Within optB88-vdW//r2SCAN+rVV10, the reaction O-H* + MoCp2H2 → O-MoH2(C5H5)* + CpH (MoCp2H2 = bis(cyclopentadienyl)dihydridomolybdenum) on a-SiO2 with an OH site density of 4.1 sites/nm² (in-plane cell area 1.45 nm²) (remark: r2SCAN+rVV10 missed its lab check on barriers; one patch of a glass that a learned potential made; the reference surface relaxed to a lower form; the slab has a lower form) is found to have a ΔE_TS (vs. separated reactants) of -0.34 eV.